Computed values

Formula & Case & Method & Remark & Result \\
\hline
O$_{3}$* → O$_{2}$* + O* on ethylbenzene-precovered Ru(0001) (1.3 molecules/nm²) & 1.59 nm² cell, PhEt: ethylbenzene & r²SCAN+rVV10//rev-vdW-DF2 & the same calculation in rev-vdW-DF2 missed its lab check on clean surfaces' barriers; no saddle, as the path falls straight to the products; a reactant or product has no intact minimum & highest energy on the proposed pathway, relative to the vapour-phase reactant -3.97 eV \\
the reaction Al(CH3)3* → Al(CH3)2* + CH3* on Al/Ni-terminated NiAl(110) precovered with 8.5 CO per nm² & 0.94 nm² cell & r²SCAN+rVV10//rev-vdW-DF2 & the same calculation in rev-vdW-DF2 missed its lab check on clean surfaces' barriers; the barrier may be far too high, as the top wasn't joined to the reactant; any barrier to entering the layer is left out; no saddle, as the path falls straight to the products & highest energy on the proposed pathway, relative to the vapour-phase reactant -0.13 eV \\
bond scission of adsorbed AlI$_{3}$ that gives AlI$_{2}$* and I* on molybdenum (321) & - & rev-vdW-DF2 & this method missed its lab check; it probably has a faster way to split; no saddle, as the path falls straight to the products; a reactant or product has no intact minimum; further bonds break past the saddle & highest energy on the proposed pathway, relative to the vapour-phase reactant -5.08 eV \\
the reaction Cu(hfac)2* → Cu(hfac)* + hfac* on Al-terminated θ-CuAl2(001) precovered with 0.5 hfac per nm² & 1.83 nm² cell, hfac: hexafluoroacetylacetonate & optB88-vdW//rev-vdW-DF2 & the same calculation in rev-vdW-DF2 missed its lab check on clean surfaces' barriers; the surface itself rearranges; no saddle was found on the path; the top lies below the separated reactants or products & highest energy on the proposed pathway, relative to the vapour-phase reactant -6.31 eV; change in peak energy of the proposed reaction pathway from the clean surface, both referenced to the gas phase -0.01 eV \\
Al(C$_{2}$H$_{5}$)$_{3}$_ad → Al(C$_{2}$H$_{5}$)$_{2}$_ad + C$_{2}$H$_{5}$_ad on Ru-precovered RuAl(100) (Al-term., 22.3 Ru_ad/nm²) & lateral cell area: 1.07 nm² & r²SCAN+rVV10//rev-vdW-DF2 & the same calculation in rev-vdW-DF2 missed its lab check on clean surfaces' barriers; the program warned about an electronic state; the layer is metastable; no saddle, as the path falls straight to the products; a reactant or product has no intact minimum; further bonds break past the saddle & highest energy on the proposed pathway, relative to the vapour-phase reactant -4.43 eV \\
bond scission of adsorbed SiHI$_{3}$ that gives SiI$_{3}$* and H* on copper (111) & - & RPBE//rev-vdW-DF2 & it probably has a faster way to split; no saddle was found on the path; further bonds break past the saddle; the top lies below the separated reactants or products & highest energy on the proposed pathway, relative to the vapour-phase reactant 0.43 eV \\
surface reaction Si$_{2}$H$_{6}$_ads → SiH$_{3}$SiH$_{2}$_ads + H_ads on CoSi$_{2}$(110), Co/Si termination & - & r²SCAN+rVV10//rev-vdW-DF2 & the same calculation in rev-vdW-DF2 missed its lab check; it probably has a faster way to split; no saddle was found on the path; a reactant or product has no intact minimum; further bonds break past the saddle & highest energy on the proposed pathway, relative to the vapour-phase reactant -0.27 eV \\
the reaction IrF6* → IrF5* + F* on Ir(111) precovered with 11.6 Al per nm² & 1.03 nm² cell & optB88-vdW//rev-vdW-DF2 & the same calculation in rev-vdW-DF2 missed its lab check on clean surfaces' barriers; the surface itself rearranges; the search may have missed a lower arrangement of the layer; no saddle was found on the path; further bonds break past the saddle & highest energy on the proposed pathway, relative to the vapour-phase reactant -7.23 eV \\
reaction Br2* → 2 Br* on Si-terminated hexagonal MoSi2(10-11) & - & RPBE//rev-vdW-DF2 & no saddle, as the path falls straight to the products; a reactant or product has no intact minimum & highest energy on the proposed pathway, relative to the vapour-phase reactant -0.60 eV \\
bond scission of adsorbed WO$_{2}$Br$_{2}$ that gives WOBr$_{2}$* and O* on tungsten (110) & - & optB88-vdW//rev-vdW-DF2 & the same calculation in rev-vdW-DF2 missed its lab check; the barrier may be far too high, as the path may not begin at the reactant's lowest pose; no saddle, as the path falls straight to the products; further bonds break past the saddle & highest energy on the proposed pathway, relative to the vapour-phase reactant -4.17 eV \\
Al(C$_{2}$H$_{5}$)$_{3}$* → Al(C$_{2}$H$_{5}$)$_{2}$* + C$_{2}$H$_{5}$* on Al-terminated Al$_{3}$Ti(110) & - & RPBE//rev-vdW-DF2 & it probably has a faster way to split; no saddle, as the path falls straight to the products; a reactant or product has no intact minimum; further bonds break past the saddle & highest energy on the proposed pathway, relative to the vapour-phase reactant 0.16 eV \\
the reaction Br2* → 2 Br* on Si-terminated tetragonal WSi2(112) & - & rev-vdW-DF2 & this method missed its lab check; no saddle, as the path falls straight to the products; a reactant or product has no intact minimum & highest energy on the proposed pathway, relative to the vapour-phase reactant -2.48 eV \\
reaction RhCp(CO)2* → Rh(CO)2* + (Cp)* on Rh(211) & - & RPBE//rev-vdW-DF2 & it probably has a faster way to split; no saddle was found on the path & highest energy on the proposed pathway, relative to the vapour-phase reactant -2.43 eV \\
reaction SiI3N(C(CH3)(NCH3))(CH3)* → SiI2N(C(CH3)(NCH3))(CH3)* + I* on Sc/Si-terminated ScSi(010) (axes c < a < b) & - & optB88-vdW//rev-vdW-DF2 & the same calculation in rev-vdW-DF2 missed its lab check; it probably has a faster way to split; no saddle, as the path falls straight to the products; a reactant or product has no intact minimum; further bonds break past the saddle & highest energy on the proposed pathway, relative to the vapour-phase reactant -2.44 eV \\
surface reaction I2_ads → 2 I_ads at the Al/Ir-terminated (110) surface of IrAl & - & rev-vdW-DF2 & this method missed its lab check; no saddle, as the path falls straight to the products; a reactant or product has no intact minimum & highest energy on the proposed pathway, relative to the vapour-phase reactant -1.13 eV \\
reaction Cl2* → 2 Cl* on Si-terminated C49-TiSi2(021) (axes a < c < b) & - & rev-vdW-DF2 & this method missed its lab check; no saddle, as the path falls straight to the products; a reactant or product has no intact minimum & highest energy on the proposed pathway, relative to the vapour-phase reactant -0.96 eV \\
reaction I2* → 2 I* on N-terminated ε-TaN(10-11) & - & optB88-vdW//rev-vdW-DF2 & the same calculation in rev-vdW-DF2 missed its lab check; no saddle, as the path falls straight to the products; a reactant or product has no intact minimum & highest energy on the proposed pathway, relative to the vapour-phase reactant -2.66 eV \\
dissociation of adsorbed I2 to 2 adsorbed I atoms on the Si termination of PtSi(011) (cell with b < a < c) & - & r²SCAN+rVV10//rev-vdW-DF2 & the same calculation in rev-vdW-DF2 missed its lab check; no saddle, as the path falls straight to the products; a reactant or product has no intact minimum & highest energy on the proposed pathway, relative to the vapour-phase reactant -2.83 eV \\
elementary step Al(CH$_{3}$)$_{3}$* → Al(CH$_{3}$)$_{2}$* + CH$_{3}$* over the Al/Co termination of CoAl(110) after deposition of 14.3 Al atoms per nm² & lateral cell area: 0.91 nm² & RPBE//rev-vdW-DF2 & no saddle, as the path falls straight to the products; DFT didn't follow the whole path; the top lies below the separated reactants or products & highest energy on the proposed pathway, relative to the vapour-phase reactant -0.74 eV \\
dissociation of adsorbed SiH$_{2}$I$_{2}$ into SiHI$_{2}$* and H* on Si-terminated NbSi$_{2}$(10$\bar{1}$2) & - & RPBE//rev-vdW-DF2 & it probably has a faster way to split; no saddle, as the path falls straight to the products; further bonds break past the saddle & highest energy on the proposed pathway, relative to the vapour-phase reactant -0.13 eV \\
the reaction Al(CH3)Cl2* → AlCl2* + CH3* on Ni(111) & - & RPBE//rev-vdW-DF2 & no saddle, as the path falls straight to the products & highest energy on the proposed pathway, relative to the vapour-phase reactant -0.25 eV \\